PBEsol ΔSCF on r2SCAN+rVV10 geometries gives a C atom (in C12H30HfN3; bonded to 2 H, N and C; one of 6 alike) of reacted Hf(NEt2)4 (split into C12H30HfN3 (on O) and C4H10N (on Mo)) on Mo(110)-(2×1) with 0.5 ML of O in threefold hollow sites (areal coverage of 0.55 per square nanometer) (remark: its lab check passed, but had no case like this; other products may be lower) an EB(C 1s) (EF = 0, calibrated to one experimental line) of 285.48 eV.
r2SCAN+rVV10 on r2SCAN geometries predicts that the recoil ejection of H from the surface of amorphous Si2N2O terminated by 1.7 NH2, 3.4 OH and 3.4 NH per nm² (PKA: H with 1 H–O bond to the surface, depth from topmost atom: 1.06 Å, direction: outward normal, cell: 1.18 nm², temperature: 0 K) (remark: not checked against measurements; a learned potential made the glass) has an energy cost of removing a neutral hydrogen atom with all atomic positions fixed of 5.36 eV.
ωB97M-V without VV10//ωB97X-D3(BJ) predicts that gaseous NiCl2(tmeda) (name: dichloro(tetramethylethylenediamine)nickel) (remark: not checked against measurements) has an average static electronic dipole polarizability of 21.3 Å3.
PBEsol predicts that Pt segregant at the Σ11 (113)[1-10] STGB in fcc Ir (area per solute atom of 0.86 nm²) (remark: only its sign in r2SCAN was checked against measurements) has a Rice-Wang change in work of separation per solute atom, solute at its most stable site on either fracture surface (negative if embrittling) of -0.61 eV.
r2SCAN predicts that zinc sulfide in P6_3mc, hexagonal (hexagonal wurtzite, tensile loading parallel to [2-1-10], cell otherwise free to deform) has a volume change at 30% tensile strain of 3.3 % and a volume change at 32.5% tensile strain of 2.8 %.
r2SCAN+rVV10 gives a free-standing (111) film of 5 cation layers cut from monoclinic (P21/c) Hf0.5Zr0.5O2 (Hf and Zr in alternate planes, with 3 HCl taken up on each face per 49 Å² cell) (remark: not checked against measurements) an average nearest-neighbour bond length in cation plane 1 counted inwards from the surface (mean of upper and lower faces) of 2.172 Å, an average nearest-neighbour bond length in cation plane 2 counted inwards from the surface (mean of upper and lower faces) of 2.130 Å and an average nearest-neighbour bond length in cation plane 3 counted inwards from the surface (mean of upper and lower faces) of 2.132 Å.
r2SCAN gives the F-for-O substitution in amorphous In-Zn oxide with 2 In to every 1 Zn (+1 charge state, F as fluoride coordinated to two In atoms at 2.05 and 2.29 Å) (remark: a learned potential made the glass) a highest local vibrational mode frequency of the defect (harmonic, frozen host) of 460 1/cm and a net charge on that F (Bader partitioning) of -0.80 e.
r2SCAN+rVV10 gives the IrAl(110)/wz-ZnO(0001)/IrAl(110) stack in short circuit (abrupt single-domain model, 8 cation planes across the film, CsCl-type IrAl lattice-matched to the film by strain, polarization pointing toward higher plane numbers) (remark: not checked against measurements; the electrode is strained by up to 6.5%; an electrode reconstructed) an electronic density of states D(EF) in cation layer 1 of 0.028 per eV per cation, an electronic density of states D(EF) in cation layer 2 of 0.0020 per eV per cation, an electronic density of states D(EF) in cation layer 3 of 0.00042 per eV per cation, an electronic density of states D(EF) in cation layer 4 of 0.00020 per eV per cation, an electronic density of states D(EF) in cation layer 5 of 0.00015 per eV per cation and an electronic density of states D(EF) in cation layer 6 of 0.00045 per eV per cation.
HSE06 gives an Ir_Pb center in PZT 50/50 in R3m, rhombohedral (site 3a, first coordination shell 9 × O, average site–O distance 2.77 Å) a shortest Ir–O separation, defect charge 0 of 1.97 Å, an iridium displacement from the lattice site in the 0 charge state of 1.49 Å, a shortest Ir–O separation, defect charge -1 of 2.06 Å and an iridium displacement from the lattice site in the -1 charge state of 1.57 Å.
HISS predicts that V_O + N near the interface of o-HfO2(100) on amorphous SiO2 (within orthorhombic-phase HfO2 at a distance of 0.3 Å from interface 1) (remark: one site in one model; shallow levels aren't counted; the defect moves or rebonds away from this site; includes a wider rearrangement of the stack; a more oxidized form may be more stable) has a thermodynamically stable charge state at EF = E_VBM of orthorhombic HfO2 of 5 e and a thermodynamically stable charge state at EF = E_CBM of orthorhombic HfO2 of -1 e.
HSE06 gives the Be_Al–Ca_Al complex in aluminum nitride (charge -1, spin 1/2, about C1 symmetry, nucleus: Al with 4 N at 1.86 to 1.90 Å, 1.9 Å from the atom with the most spin) a ²⁷Al quadrupolar coupling constant of -4.37 MHz, an electric field gradient asymmetry parameter of 0.52, a local spin population from Voronoi analysis of -0.001 electrons, a PAW-sphere s spin population of the atom of -0.003 electrons, a site-projected net spin of p character (PAW sphere) of -0.006 electrons and a d-orbital spin population in the atom's PAW sphere of 0.004 electrons.
r2SCAN with half a core hole gives the mean spectrum of 8 random O atoms in amorphous In-Ga-Zn-O (In:Ga:Zn = 2:3:1) (no defects, quench #4, broadening = 1 eV, energy calibrated to expt. ZnO peak) (remark: such values missed their lab check; a learned potential made the glass) a X-ray absorption onset E_onset at the O K edge (0.25 Mb criterion) of 532.08 eV, a centroid energy of the O K-edge absorption spectrum between 528 and 548 eV of 538.92 eV and a photon energy hν of the single maximum in the O K-edge photoabsorption cross-section of 537.6 eV.
r2SCAN predicts that an O atom (bonded to 1 In, 1 Ga and 2 Zn; 3.52 Å from the defect) at an O vacancy holding two H (charge +2; as one H on metal and a hydroxyl; the missing O was bonded to 4 Zn; nearest metals Zn at 1.9 Å, Zn at 1.9 Å, Zn at 2.0 Å, Zn at 2.0 Å and Ga at 3.6 Å) in amorphous In-Ga-Zn-O (In:Ga:Zn = 5:1:6) (remark: such values missed their lab check; a learned potential made the glass) has a ¹⁷O quadrupolar coupling constant C_Q of 2.82 MHz and a quadrupolar asymmetry parameter ηQ of 0.81.
HSE06-D3//r2SCAN+rVV10 predicts that InMe3 adsorbed on Ge(111), with one H on each top Ge atom (0.80 intact molecules per nm²) (remark: not checked against measurements; at best metastable, as a reacted form is lower in r2SCAN+rVV10) has a binding energy to the surface (negative if bound) of -0.58 eV.
rev-vdW-DF2 gives the band of the Hf-O stretch of O bonded to Hf and La (mixed with the Si-O stretch of OH bonded to Hf and Si; one mode per cell) at the reacting site after the step La-O-H* + HfCl4 → La-O-HfCl3* + HCl (earlier: LaCp3 binds at O-H and loses Cp as CpH, then H2O replaces the grafted group's Cp with OH, releasing CpH (twice)) on α-cristobalite SiO2(101) with 4.9 single silanols per nm² (1.6 nm² cell) (remark: not checked against measurements; the product may have lower forms) a per-cell infrared absorption intensity for light polarized normal to the surface of 3.0 km/mol.
LC-ωPBE-D3(BJ)/SMD//B3LYP-D4 predicts that acid-promoted hydrolysis of the Ti–N linkage in Ti(OH)3-NHTi(OH)3, a molecular model of surface-oxidised titanium nitride, by H3O⁺ in the aqueous phase (reactants plus 3 explicit H2O, etchant conc. 1 M, hydrolysis route) (remark: this method missed its lab check; includes the metal's uptake of water; the metal may hold too few waters; forms with a further bridge, which can be much lower, were left out) has a Gibbs free energy of the reactant complex relative to the separated reactants at 25 °C of -39.8 kJ/mol and a product-complex free energy at 25 °C, referenced to the free reactants of -100.2 kJ/mol.